First-principles data

| crystal | system | method | remark | log10 of the surface reaction rate constant in s⁻¹, starting from the adsorbed state, at 400 °C | log10 of the surface reaction rate constant in s⁻¹, starting from the adsorbed state, at 600 °C | log10 of the surface reaction rate constant in s⁻¹, starting from the adsorbed state, at 800 °C | log10 of the surface reaction rate constant in s⁻¹, starting from the adsorbed state, at 1000 °C |
|---|---|---|---|---|---|---|---|
| otherwise chlorine-covered silicon (001)-(2×1) surface | reaction SiCl2(g) → SiCl2* (addition to dangling bonds; the Si atom bridges the two sites) at the two atoms of one dimer (bare Si and bare Si), surface cell area 2.36 nm² | transition-state theory on HSE06-D3(BJ)//r²SCAN+rVV10 | r2SCAN+rVV10 missed its lab check on barriers; a barrierless path may exist; a lower path may exist; the saddle may be that of another motion | 11.9 | 12.1 | 12.3 | 12.4 |